Simulation summary

Calculations on CH4/α-quartz SiO2(0001), geminal silanol density 9.7 nm⁻² (undissociated, 0.70 molecules/nm²) with CCSD(T)-corrected RPA+rSE//r²SCAN+rVV10 (remark: this method missed its lab check) yield an electronic adsorption energy ΔE_ads, exothermic negative of -0.11 eV.
Calculations on the electron-induced heterolytic cleavage IrOCl4 → IrCl4⁺ + O⁻ in the gas phase with ωB97M-V//ωB97X-D3(BJ) (remark: not checked against measurements) yield a 0 K thermochemical threshold energy of 10.83 eV.
Calculations on a shorted capacitor of wurtzite AlN (0001) between Pt(111) electrodes (8 cation planes thick, fcc Pt strained to fit the film, abrupt single-domain model) with PBEsol in Quantum ESPRESSO on r²SCAN+rVV10 geometries (remark: the same calculation in HSE06 missed its lab check; an electrode reconstructed) yield a Φn (P pointing away from the interface) of 2.96 eV, an electron Schottky barrier height with polarization pointing toward the interface of 2.93 eV, a Φp (P pointing away from the interface) of 1.24 eV and a Φp (P pointing toward the interface) of 1.27 eV.
Calculations on plasma-free ALD of Rh metal on Rh(211) with [RhCl(PF3)2]2 and SiH4 (doses: 10 Pa for 2 s then 100 Pa for 10 s, with 5 s purges) with a mean-field microkinetic model on optB88-vdW//rev-vdW-DF2 (worse than guessing on published processes) (remark: this model missed its lab check; every site acts as a step edge in the model; some by-products' volatility is assumed; saturation is unsure, as dense layers rebuild the surface; no growth of Rh, with solid Si favoured; that may be false, as this functional puts deposition too far uphill) yield a net growth per cycle (GPC) of Rh at 100 °C of 0.060 atoms/nm².
Calculations on HfO2 in space group Pca2₁ (No. 29) ((001) film, biaxial in-plane strain of 0%) with HSE06 on r²SCAN+rVV10 geometries (remark: not checked against measurements) yield a calculated electronic band gap of 6.14 eV.
Calculations on CdPt2Sr2 (Immm) (r2SCAN-relaxed structure, a < b < c) with r²SCAN with spin–orbit coupling + Boltzmann transport with a constant mean free path (remark: the same calculation in r2SCAN missed its lab check; a component's sign depends on the scattering that is assumed) yield a normal Hall coefficient at 295 K (low field along a, negative for n-type conduction) of -0.347 ×10⁻¹⁰ m³/C, an ordinary Hall coefficient R0 at 295 K in a weak field parallel to b (negative for electron-like carriers) of -2.72 ×10⁻¹⁰ m³/C, an ordinary Hall coefficient R0 in the low-field limit (T = 295 K, H ∥ c, negative for electrons) of -1.25 ×10⁻¹⁰ m³/C and an ordinary Hall effect (OHE) coefficient averaged over orientations at 295 K (weak field, negative for electrons) of -1.44 ×10⁻¹⁰ m³/C.
With ωB97M-V//ωB97X-D3(BJ), we obtain for gaseous SnI4 (name: tin tetraiodide) an I(5p) character of the attached electron's orbital at the anion's equilibrium geometry of 63 %, a Sn(5s) character of the attached electron's orbital at the anion's equilibrium geometry of 33 % and an excess-electron orbital RMS radius (optimised anion) of 3.0 angstrom.
Calculations on arsenic substituting for indium in zincblende indium phosphide (F-43m) (global-minimum configuration found for each charge state) with hybrid DFT (HSE06) yield a diagonal component of the isotropic elastic dipole tensor, P11 = P22 = P33 (charge state 0, positive for lattice expansion) of 0.2 eV.
With DFT (r2SCAN), we obtain for polar orthorhombic (Pca2_1) Hf0.5Zr0.5O2, Ca on 3.12% of cation sites, compensating O vacancies on 1.56% of O sites, uncompensated O vacancies on 3.12% of O sites (zero pressure, one Zr16Hf15CaO61 SQS) (remark: not checked against measurements) an isotropic aggregate bulk modulus, (KV + KR)/2 of 209 GPa and a shear modulus G (VRH) of 102 GPa.
Calculations on an O atom (bonded to 2 In and 1 Ga; 3.44 Å from the defect) at interstitial H (charge +1; as a hydroxyl; nearest metals Zn at 2.2 Å, Ga at 2.4 Å, In at 2.7 Å, Ga at 2.8 Å and In at 2.9 Å) in amorphous form of InGaZnO4 with HSE06 on r²SCAN geometries (remark: such values missed their lab check; a learned potential made the glass) yield a nuclear quadrupole coupling constant C_Q of ¹⁷O of 6.15 MHz.
Calculations on germanium substituting for tantalum in B-tantalum pentoxide with r²SCAN with HSE06 band edges (remark: a charge may not be stable; this method missed its lab check on levels) yield a zero-phonon energy for electron capture at a centre of charge 0 of 3.70 eV, a Franck–Condon relaxation energy on electron trapping by the 0 charge state of 0.74 eV, a mean phonon energy Eph for capture of an electron by the 0 charge state of 65 meV, a Huang–Rhys factor (lower bound) for electron capture in the 0 charge state of 11.4, a classical energy barrier to non-radiative electron capture by the defect in charge state 0 of 2.95 eV and an emission linewidth at 300 K for electron capture by the 0 charge state of 0.56 eV.
Calculations on the reaction N2H4* → NH2NH* + H* on Mo(110) precovered with 10.7 O per nm² (1.12 nm² cell) with harmonic transition-state theory on optB88-vdW//rev-vdW-DF2 (remark: the same calculation in rev-vdW-DF2 missed its lab check on clean surfaces' barriers; the layer has a lower arrangement that the search missed; the barrier may be too high, as the path starts above the reactants' lowest state; any barrier to entering the layer is left out) yield a log10 of the unblocked reaction probability per gas-surface encounter at 300 °C (no blocking by the layer) of 0.0.
With TASK on r²SCAN geometries, we obtain for zinc-blende SiC (3C, F-43m) with 3.7% In substitution on the C sublattice (1.8×10²¹ dopants/cm³) (periodic dopants in charge state q = 0, undoped lattice parameters from r2SCAN, w/o SOC) (remark: not checked against measurements) a total moment μ_tot per dopant of 0.66 Bohr magnetons, a local magnetic moment of In of 0.17 Bohr magnetons and a magnetic moment μNN on the neighbors of In of 0.13 Bohr magnetons.
With ωB97M-V//PBE0-D3(BJ), we obtain for the gas-phase reaction Mg(OtBu)2 → Mg(OH)(OtBu) + Me2C=CH2 (remark: not checked against measurements) a ΔH‡_298K for a single step of 261.7 kJ/mol, a single-step barrier height in Gibbs free energy at 298 K and 1 bar of 255 kJ/mol, a single-step barrier height in Gibbs free energy at 500 K and 1 bar of 251 kJ/mol and a single-step barrier height in Gibbs free energy at 700 K and 1 bar of 246 kJ/mol.
With RPBE//rev-vdW-DF2, we obtain for N(CH3)2 adsorbed on Al/Ni-terminated NiAl(110) (periodic surface cell of 0.94 square nanometres) (remark: not checked against measurements; the surface itself rearranges; at best metastable in rev-vdW-DF2) a mean formation energy per adsorbate at 6.4 per nm², referenced to CH4(g), NH3(g) and H2(g) of 3.66 eV.
Calculations on carbon substituting for oxygen in YAG (YAG) with DFT (r2SCAN) (remark: this charge state isn't settled) yield a distance between C and its nearest neighbor O in the +4 charge state of 1.28 angstrom, an off-center distance of the C dopant, charge state +4 of 1.71 angstrom, a distance between C and its nearest neighbor O in the +3 charge state of 1.42 angstrom, an off-center distance of the C dopant, charge state +3 of 1.30 angstrom, a distance between C and its nearest neighbor O in the +2 charge state of 1.53 angstrom and an off-center distance of the C dopant, charge state +2 of 1.22 angstrom.
With DD-RSH-CAM, we obtain for interstitial Ni in β-MoSi2 (P6222) a distance between Ni and its nearest neighbor Si in the 0 charge state of 2.03 angstrom.
With hybrid DFT (HSE06), we obtain for silver substituting for gallium in hexagonal gallium nitride (global-minimum configuration found for each charge state) (remark: not checked against measurements) a (−1/−2) level relative to the valence band maximum of 1.90 eV, a pressure derivative of the (-1/-2) level position above the valence-band maximum of 10 meV/GPa and a pressure coefficient of the energy separation from the (-1/-2) level up to the CBM of 28 meV/GPa.
Calculations on Ir_Ti substitutional defect in amorphous TiN (sample mean, one value per site) with PBEsol on r²SCAN geometries (remark: not checked against measurements; a learned potential made the glass; some hops don't start from their lowest state; some hops differ from the host atom's; sites were chosen for an easy hop of the host's atom) yield an Eb(solute–V_Ti), neighbouring pair, positive for attraction of -0.31 eV and an activation energy of the vacancy hop relative to that of Ti itself (difference in barriers minus vacancy binding) of -0.45 eV.
Calculations on the gas-phase ion-pair formation e⁻ + RhCp(CO)(py) → RhCp(CO)⁻ + pyridine⁺ + e⁻ (py: pyridine) with B2GP-PLYP-D3(BJ)//ωB97X-D3(BJ) (remark: not checked against measurements) yield a 0 K thermochemical threshold energy of 9.14 eV.
Calculations on gaseous [Zn(OMe)2]2 with PBE0-D3(BJ) yield a shortest Zn-O bond length (center to ligand) of 1.784 angstrom, a r_max(Zn–O), central atom to ligand of 1.932 angstrom, a q_IAO of the central Zn of 1.48 e, a Bader charge of the central Zn atom of 1.30 e and an interatomic distance between the two central atoms of 2.908 angstrom.
With r²SCAN-D4//ωB97X-D3(BJ), we obtain for the gas-phase dissociative electron attachment e⁻ + SnCl2(thf) → SnCl2⁻ + THF (thf: tetrahydrofuran) (remark: not checked against measurements) a 0 K thermochemical threshold energy of -0.78 eV.
With RPBE ΔSCF on r²SCAN+rVV10 geometries, we obtain for a surface Co atom (bonded to 7 Si, and to Cl of the adsorbate; 0.5 Å below the adsorbate-free surface's top heavy atom; one of 2 alike) beside reacted SiCl4 (split into Cl2Si (on Co) and 2 × Cl (on Co and Si)) on clean Si-Co-Si trilayer-terminated CoSi2(111) (adsorbed at a surface density of 0.91 × 10¹⁴ per cm²) (remark: its lab check passed, but had no case like this; other products may be lower) a Co 2p3/2 chemical shift referenced to the substrate's own Co 2p3/2 line of -0.25 eV.
Calculations on Mo/N-terminated β-Mo2N(001) with adsorbed CCHCHCC with rev-vdW-DF2 yield an adsorbate net charge from Bader charge analysis of -1.85 e, a work function change upon adsorption at one adsorbate per 1.08 nm² of -0.03 eV and a highest unscaled harmonic adsorbate frequency ω_max of 3026 1/cm.